DFT results

4H-SiC (space group P63mc), Al on Si's site next to Al on Si's site, 4H polytype, charge 0, spin 1, on the quasi-cubic site of Si and the quasi-cubic site of Si, about Cs symmetry, nucleus: Si with 4 C at 1.84 to 1.89 Å, 1.84 Å from the atom with the most spin by DD-PBE0 on HSE06 geometries (remark: the ground state is unsure; probably depends on the cell's size; the isotropic part lacks core polarization) -> Si-29 contact hyperfine constant 12.5 MHz, axial spin-dipolar term b of the ²⁹Si A-tensor (A∥ = a_iso + 2b) -0.69 MHz